Computed values

rock-salt magnesia, substitutional Na impurity at the Mg site complexed with a substitutional N impurity at the O site ($\mathrm{Na_{Mg}}$–$\mathrm{N_{O}}$), charge +1, spin 1/2, about Cs symmetry, nucleus: Na with 5 O at 2.20 to 2.23 Å and 1 N at 2.70 Å, part of the defect, 2.7 Å from the atom with the most spin | HSE (remark: this charge is never the stable one; the isotropic part lacks core polarization) | ²³Na HFC principal value A$_{i}$ (smallest in magnitude): 0.28 MHz | intermediate-magnitude principal value of the ²³Na hyperfine tensor: -1.54 MHz | A(²³Na) principal component of largest magnitude: -1.62 MHz